Calculated properties

r²SCAN with half a core hole predicts that an O atom (neighbours Ga at 1.85 Å (which has 4 O), In at 2.13 Å (5 O), In at 2.14 Å (5 O)) in low-density a-InGaZnO4 (ρ = 4.75 g/cm³) (melt-quench model no. 1, without defects, 1 eV smearing, energy calibration from the experimental ZnO peak position) (remark: such values missed their lab check; a learned potential made the glass) has an onset of the O K-edge absorption (where the cross-section reaches 0.25 Mb) of 531.57 eV, a centroid of the O K-edge absorption (over 528 to 548 eV) of 538.75 eV, a peak energy of the O K-edge absorption (1st of 3 peaks) of 535.5 eV, a peak energy of the O K-edge absorption (2nd of 3 peaks) of 538.5 eV and a peak energy of the O K-edge absorption (3rd of 3 peaks) of 541.0 eV.

PBE0-D3(BJ)/SMD//B3LYP-D4 with no outer waters gives the aqueous equilibrium [VF5(H2O)]²⁻ + F⁻ ⇌ [VF6]³⁻ + H2O (remark: the same calculation in ωB97M-V/SMD missed its lab check; the method's mean absolute error on like measurements is 8.8 log units) a log10 of the binding constant at 25 °C of 5.6.